First-principles data

According to a collision-limit estimate on ωB97M-V//PBE0-D3(BJ), the gas-phase reaction GaF3 → GaF2 + F (remark: not checked against measurements) has a log10 of the upper limit to the high-pressure-limit rate constant (s⁻¹) at 200 °C of -37.0, a log10 of the upper limit to the high-pressure-limit rate constant (s⁻¹) at 300 °C of -27.5 and a log10 of the upper limit to the high-pressure-limit rate constant (s⁻¹) at 400 °C of -20.8.
According to r2SCAN, cubic BiNb3 (Pm-3n, cubic) has a length of lattice vector a of 5.354 angstrom. When BiNb3 (Pm-3n) is measured, a = 5.32 Å (β-W type, high-pressure phase).
At the PBE0-D3(BJ)/SMD//B3LYP-D4 with 12 explicit outer waters level, the aqueous equilibrium [SiO(OH)3]⁻ + C2H5NO2 ⇌ [Si(C2H4NO2)(OH)4]⁻ (ligand, in any protonation state: glycinate) (remark: not checked against measurements, and ωB97M-V/SMD's mean absolute error on binding constants is 1.8 log units) shows a log K_eq at 25 °C of -8.3.
At the rev-vdW-DF2 level, the cyclic surface species cyclo[C(CHCH)CHCHCHCH] on the mixed aluminum/cobalt-terminated CoAl(110) face shows a net Bader charge of the adsorbate of -1.48 e, a change in work function due to adsorption of one adsorbate per 0.91 nm² of -0.77 eV and a harmonic ν_max of the adsorbate of 3103 cm-1.
According to HSE06, Y on the Al site of an amorphous Al2O3 film stacked between Mo(110) electrodes (2.7 Å from the outer electrode plane, interface 1, nearest neighbours 4 O, 8.9×10¹³ per cm²) (remark: one site in one model; includes a wider rearrangement of the stack; another form of the defect shifts it differently; only its sign was checked against measurements) has an electron injection barrier shift (positive = EWF increase) of 0.33 eV.
At the transition-state theory on r2SCAN+rVV10 level, the reaction Ru(dmbd)(CO)3 → Ru(dmbd)(CO)2* + CO* (Ru(dmbd)(CO)3 = tricarbonyl(2,3-dimethylbutadiene)ruthenium) at a full inhibitor layer of ethanol (bound by EtOH → C2H5O* + ½ H2; 6.7 per nm²) on bare (100) face of TiN (at a gas pressure of 10 Pa, in a 1.78 nm² simulation cell) (remark: not checked against measurements; an unconfirmed saddle; with estimated vibrations) shows an Arrhenius parameter E_a for the rate constant from the adsorbed state at 250 °C of 1.94 eV, a log10(A / s⁻¹) for the reaction from the adsorbed state at 250 °C of 11.8, a lg(k/s⁻¹) for the reaction starting from the adsorbed state, 250 °C of -6.9, a log10 of the reverse rate constant in s⁻¹ at 250 °C of 6.8 and a lg(r_f / s⁻¹) per site, reverse reaction excluded, T = 250 °C of -18.0.
According to rev-vdW-DF2, SiCl3I_ad → SiCl2I_ad + Cl_ad on PtSi (011) (Si-terminated, axes b < a < c) (remark: not checked against measurements) has a ΔE of reaction with adsorbates at infinite separation of -1.54 eV.
According to PBE0-D3(BJ)//ωB97X-D3(BJ), the gas-phase dissociative electron attachment e⁻ + MnO3 → MnO2⁻ + O (remark: not checked against measurements; the double hybrid and the other functionals disagree) has a 0 K thermochemical threshold energy of 1.06 eV.
At the r2SCAN+rVV10 level, the reaction O-H* + WF6 → O-WF5* + HF (first ligand exchange) on hydroxylated α-Al2O3(0001) with 15.3 bridging OH/nm² (surface cell area 1.37 nm²) shows a zero-point correction to the activation barrier (from an intermediate) of -0.03 eV, a difference in zero-point energy between the transition state and the separated reactants of -0.10 eV, a zero-point vibrational energy (ZPVE) correction to the adsorption energy of the reactant before it reacts of -0.01 eV and a ZPE contribution to the overall reaction energy, with reactants and products both at infinite separation of -0.10 eV.
According to r2SCAN, diffusion of the interstitial H along the Σ3 (112)[1-10] symmetric tilt grain boundary in CsCl-type NiAl (remark: not checked against measurements) has a migration barrier along [1-10] of 0.78 eV, a migration barrier along [11-1] of 0.80 eV, a lowest-direction migration energy relative to bulk of 0.22 eV and a migration barrier in the easiest direction minus the bulk's, plus the segregation energy of -0.13 eV.
At the PW6B95-D3(BJ)//ωB97X-D3(BJ) level, an intermediate of the gas-phase ligand exchange Ir(acac)(CO)2 + SiH(CH3)3 → IrH(CO)2 + Si(CH3)3(OC(CH3)(CHC(CH3)(O))) (singlet, whose only reacting bonds are the old Ir-O and the new Ir-H; acac: acetylacetonate) (remark: not checked against measurements) shows an enthalpy relative to the separated reactants at 298 K of -20.9 kJ mol⁻¹.
According to r2SCAN, V_Ge near the interface of Si0.75Ge0.25 grown pseudomorphically on Si(001) (Si0.75Ge0.25 side of interface 1, depth 2.1 Å, 4 Si first neighbours) (remark: one site in one model; a nearby site is lower; a lower state of another sort isn't counted; the same calculation in HSE06 missed its lab check) has a defect transition level (0/-1) above E_V of Si0.75Ge0.25 of 0.26 eV and a defect transition level (-1/-2) above E_V of Si0.75Ge0.25 of 0.33 eV.
At the DD-PBE0 on HSE06 geometries level, a carbon–germanium defect pair (C(i)–Ge(Si)) in Si (charge +1, spin 1/2, about Cs symmetry, nucleus: Si with 4 Si at 2.29 to 2.36 Å, 3.39 Å from the atom with the most spin, mean of 2 alike) (remark: sensitive to the k-mesh) shows a net unpaired spin inside the atomic Voronoi polyhedron of 0.037 electrons.
At the HSE06 ΔSCF on r2SCAN geometries level, Si on Al's site in wurtzite AlN (P63mc) (charge -1, atom: Si with 3 N at 1.80 to 1.82 Å and 2 Al at 2.45 Å, part of the defect) (remark: such values missed their lab check; the frozen core may make Si's shifts 10 to 20% too large) shows a Si 2p core-level binding energy shift relative to substitutional Si on the Al site in charge state +1 of -2.69 eV.
At the PBEsol (partly with r2SCAN force constants) + T-matrix level, Hf on Ga's site in beta-Ga2O3 (C2/m) (octahedral Ga site, charge +1) (remark: not checked against measurements; the defect's scattering is probably a little low; a weak resonance can come from the cell's size) shows a ν_res for phonon scattering of 2.1 THz.
According to r2SCAN with semicore states, a Ga atom (bonded to 4 O at 1.82 to 1.90 Å) in amorphous InGaZnO4 cooled from the melt at 3 K/ps (melt-quench model no. 8, without defects) (remark: such values missed their lab check; a learned potential made the glass) has a nuclear quadrupole coupling constant C_Q of ⁷¹Ga of 14.6 MHz.